Simulation summary

Formula & System & Method & Remark & Activation energy for reaction out of the adsorbed state from the Arrhenius equation at 250 °C [eV] & log₁₀ of the Arrhenius prefactor for the surface reaction starting from the adsorbed state, in s⁻¹, at 250 °C & log k (base 10, k in s⁻¹) for the surface reaction from the adsorbed state at 250 °C & log10 of the reactive sticking coefficient at 250 °C \\
\hline
bare Ru(0001) & reaction Hf(NEtMe)4 → C12H31HfN4* + H* (by C-H scission; Hf(NEtMe)4 = tetrakis(ethylmethylamido)hafnium) at a full inhibitor layer of butanethiol (bound by BuSH → C4H9S* + ½ H2; 5.7 per nm²), 1.57 nm² cell, gas at 10 Pa & transition-state theory on r2SCAN+rVV10 & not checked against measurements; from a constrained structure, not a true saddle; with estimated vibrations & 5.62 & 9.7 & -44.4 & -59.4 \\